Calculated properties

* CoNiGeSi (space group P2_1, No. 4): DFT (r2SCAN) density of states within about 0.2 eV of the Fermi energy 0.421 states/eV per atom